Calculated properties

1. Ho₂ScOsB₈ (Pmc2₁, no. 26), (011) slab: r2SCAN surface energy 2.60 J m⁻²
2. InSn4Sb (R-3m): RPBE (remark: on (0001)) RPBE potential of zero charge U_PZC -0.15 V, double-layer capacitance (RPBE) 14.2 μF/cm²
3. CdInBr₃ (Cmcm, no. 63): r2SCAN+rVV10 net spin moment 0.00 Bohr magnetons per atom
4. Al8P6Te3 (P3m1), (11-20) surface: r2SCAN surface energy 0.66 J m⁻²
5. HfNbC₂ (R-3m, no. 166), (10-14) slab: r2SCAN WF 3.57 eV
6. LiPaO₃ (I4₁/amd, no. 141): HSE06 computed minimum direct band gap 4.37 eV
7. LuTa₂B₆ (R-3m, no. 166): r2SCAN bulk elastic modulus 271 GPa
8. Sr₃Ca₂V₃O₁₃ (P2₁/m, no. 11): r2SCAN+U net spin moment 0.00 Bohr magnetons per atom